{"compound": "Ni3GeO5", "space_group": "P4/nmm", "method": "PBE+U", "lattice parameter along the a axis [angstrom]": 6.590, "lattice parameter c [angstrom]": 4.637}
{"compound": "rhombohedral GeSb2SeTe3", "space_group": "R3m, rhombohedral", "system": "-1.2% uniaxial strain along [0001]", "method": "DFT-PBEsol", "lattice parameter along the a axis [angstrom]": 4.197, "lattice parameter c [angstrom]": 37.96, "density ρ [g/cm^3]": 6.692, "average nearest-neighbor distance ⟨d_NN⟩ [angstrom]": 2.918, "shortest Sb–neighbor distance in the first coordination shell [angstrom]": 2.841, "longest Sb bond length in the first coordination shell [angstrom]": 3.106}
{"compound": "Pd", "system": "+0.5% uniaxial strain along [111]", "method": "DFT-PBEsol", "lattice parameter along the a axis [angstrom]": 3.879, "density ρ [g/cm^3]": 12.11, "average nearest-neighbor distance ⟨d_NN⟩ [angstrom]": 2.737, "shortest Pd–neighbor distance in the first coordination shell [angstrom]": 2.737, "longest Pd bond length in the first coordination shell [angstrom]": 2.749, "mean strain normal to the load axis [%]": -0.164, "expt.": "unstrained Pd (Fm-3m): a = 3.887 Å (polycrystal, energy dispersive XRD), density = 12.02 g/cm³ (wrought metal)"}
{"compound": "orthorhombic PbTiO3", "space_group": "Amm2, orthorhombic", "method": "DFT-PBE", "lattice parameter along the a axis [angstrom]": 3.909, "b [angstrom]": 5.690, "lattice parameter c [angstrom]": 5.846, "density ρ [g/cm^3]": 7.740, "average nearest-neighbor distance ⟨d_NN⟩ [angstrom]": 1.984, "expt.": "PbTiO3 (P4mm): density = 7.9 g/cm³ (single crystal)"}
{"compound": "BaSrZr2O6", "space_group": "P4/mmm", "system": "at 12 GPa", "method": "DFT (LDA)", "lattice parameter along the a axis [angstrom]": 4.049, "lattice parameter c [angstrom]": 8.097, "density ρ [g/cm^3]": 6.295, "average nearest-neighbor distance ⟨d_NN⟩ [angstrom]": 2.183}
{"compound": "tetragonal SnBi2S2Te2", "space_group": "I-4m2, tetragonal", "method": "DFT-PBE", "lattice parameter along the a axis [angstrom]": 6.136, "lattice parameter c [angstrom]": 11.34, "density ρ [g/cm^3]": 6.656, "average nearest-neighbor distance ⟨d_NN⟩ [angstrom]": 2.939}
{"compound": "rhombohedral Ti4VCN4", "space_group": "R3m, rhombohedral", "system": "-0.75% biaxial strain in the (0001) plane", "method": "DFT-PBE", "lattice parameter along the a axis [angstrom]": 2.977, "lattice parameter c [angstrom]": 36.85, "density ρ [g/cm^3]": 5.466, "average nearest-neighbor distance ⟨d_NN⟩ [angstrom]": 2.104, "shortest N–neighbor distance in the first coordination shell [angstrom]": 2.081, "longest N bond length in the first coordination shell [angstrom]": 2.141}
{"compound": "BaMnF6", "space_group": "Cmme", "method": "PBE+U", "lattice parameter along the a axis [angstrom]": 8.218, "b [angstrom]": 10.80, "lattice parameter c [angstrom]": 5.357}
{"compound": "cubic CsPbBr3", "space_group": "Pm-3m, cubic", "method": "DFT-PBE", "lattice parameter along the a axis [angstrom]": 6.010, "density ρ [g/cm^3]": 4.435, "average nearest-neighbor distance ⟨d_NN⟩ [angstrom]": 3.254, "expt.": "a = 5.874 Å (perovskite, high-temperature form); CsPbBr3 (orthorhombic, Pnma): density = 4.87 g/cm³ (300 K)"}
{"compound": "monoclinic InGaAlN3", "space_group": "Cm, monoclinic", "system": "+2% uniaxial strain along [100]", "method": "DFT-PBE", "lattice parameter along the a axis [angstrom]": 12.35, "b [angstrom]": 3.282, "lattice parameter c [angstrom]": 7.867, "density ρ [g/cm^3]": 5.472, "average nearest-neighbor distance ⟨d_NN⟩ [angstrom]": 1.976, "shortest Ga–neighbor distance in the first coordination shell [angstrom]": 1.968}
{"compound": "Zr2Ti4NbN7", "space_group": "R-3m", "system": "at 6 GPa", "method": "DFT-PBE", "lattice parameter along the a axis [angstrom]": 3.073, "lattice parameter c [angstrom]": 52.74, "density ρ [g/cm^3]": 6.522, "average nearest-neighbor distance ⟨d_NN⟩ [angstrom]": 2.162, "shortest Zr–neighbor distance in the first coordination shell [angstrom]": 2.233, "longest Zr bond length in the first coordination shell [angstrom]": 2.244}
{"compound": "orthorhombic Ba3Ti2O7", "space_group": "Fmm2, orthorhombic", "system": "-1% biaxial strain in the (001) plane", "method": "DFT-PBEsol", "lattice parameter along the a axis [angstrom]": 5.590, "b [angstrom]": 20.87, "lattice parameter c [angstrom]": 5.683, "density ρ [g/cm^3]": 6.208, "average nearest-neighbor distance ⟨d_NN⟩ [angstrom]": 2.120, "shortest Ti–neighbor distance in the first coordination shell [angstrom]": 1.910}
{"compound": "orthorhombic ordered InTe0.75S0.25", "space_group": "Cmmm, orthorhombic", "system": "-0.8% biaxial strain in the (001) plane", "method": "DFT-PBE", "lattice parameter along the a axis [angstrom]": 7.058, "b [angstrom]": 12.02, "lattice parameter c [angstrom]": 12.04, "density ρ [g/cm^3]": 5.687, "average nearest-neighbor distance ⟨d_NN⟩ [angstrom]": 2.938, "shortest In–neighbor distance in the first coordination shell [angstrom]": 2.527}
{"compound": "orthorhombic PbBiFeTiO6", "space_group": "Imm2, orthorhombic", "system": "+2% biaxial strain in the (001) plane", "method": "DFT-r2SCAN", "lattice parameter along the a axis [angstrom]": 5.494, "b [angstrom]": 5.505, "lattice parameter c [angstrom]": 8.822, "density ρ [g/cm^3]": 7.666, "average nearest-neighbor distance ⟨d_NN⟩ [angstrom]": 1.991, "shortest Bi–neighbor distance in the first coordination shell [angstrom]": 2.281}
{"compound": "rhombohedral Hg6ZnSeTe6", "space_group": "R3m, rhombohedral", "system": "+1% biaxial strain in the (0001) plane", "method": "DFT-PBE", "lattice parameter along the a axis [angstrom]": 4.673, "lattice parameter c [angstrom]": 78.76, "density ρ [g/cm^3]": 7.068, "average nearest-neighbor distance ⟨d_NN⟩ [angstrom]": 2.811, "shortest Te–neighbor distance in the first coordination shell [angstrom]": 2.682, "longest Te bond length in the first coordination shell [angstrom]": 2.889}
{"compound": "monoclinic Ge2Sb2Se2Te3", "space_group": "Cm, monoclinic", "system": "+0.75% biaxial strain in the (100) plane", "method": "DFT-PBEsol", "lattice parameter along the a axis [angstrom]": 13.13, "b [angstrom]": 5.882, "lattice parameter c [angstrom]": 9.344, "density ρ [g/cm^3]": 6.057, "average nearest-neighbor distance ⟨d_NN⟩ [angstrom]": 2.748, "shortest Se–neighbor distance in the first coordination shell [angstrom]": 2.527}